Calculated properties

At the DFT (PBEsol) level, tetragonal CsMg4SbAs2 in P4/mmm, tetragonal (+2% biaxial (100) strain at constant perpendicular cell length) shows an effective mass of electrons of 0.17 m_e.